rev-vdW-DF2 run on SiClF* dissociation to SiCl* + F* on Ni-terminated δ-Ni₂Si(100) (cell axes ordered b < a < c) (remark: this method missed its lab check) finished: activation barrier from the adsorbed reactant = 1.04 eV
optB88-vdW//rev-vdW-DF2 run on dissociation of adsorbed C₂H₅ into C₂H₄* and H* on Si-terminated t-MoSi₂(112) (tetragonal) (remark: the same calculation in rev-vdW-DF2 missed its lab check) finished: activation barrier from the adsorbed reactant = 1.83 eV
rev-vdW-DF2 run on surface reaction CH₃CH₂OH_ads → CH₃CHOH_ads + H_ads on Rh(111) with 6.0 × 10¹⁴ cm⁻² of preadsorbed Cl, supercell area of 1.01 nm² (remark: this method missed its lab check on clean surfaces' barriers) finished: activation barrier from the adsorbed reactant = 0.80 eV, reverse activation barrier from the separately adsorbed products = 0.54 eV, energy of the transition state less that on the clean surface, both relative to the gas = 0.04 eV
optB88-vdW//rev-vdW-DF2 run on SiHN(CH₃)₂* ⟶ SiN(CH₃)₂* + H* at the Si-terminated (011) facet of RhSi (MnP structure type, lattice constants b < a < c) (remark: the same calculation in rev-vdW-DF2 missed its lab check) finished: activation barrier from the adsorbed reactant = 0.74 eV